r²SCAN gives Pr2BaS4 in P2/m, #10 a calculated density of 4.05 g/cm³.